According to DFT-PBEsol, Ge4S5Te3 (space group Cm) has a volume per atom of 21.7 Å³ per atom.
At the vdW-DF-cx level, Cs2Au4CdS4 (space group Ibam) shows a volume per atom of 26.7 Å³ per atom.
According to DFT-PBEsol, In3Al5 (space group P2/m) (remark: doubtful: the cells may differ in a second way, such as a distortion that only some of them made, so their differences needn't come from the stated change) has a volume per atom of 19.9 Å³ per atom.
According to DFT-r2SCAN, TaP (space group I4_1md) has a volume per atom of 15.8 Å³ per atom.